DFT results

With vdW-DF2, we obtain for ScAs (space group P63/mmc) a density of states N(E) averaged over approximately EF ± 0.4 eV of 0.162 states/eV per atom.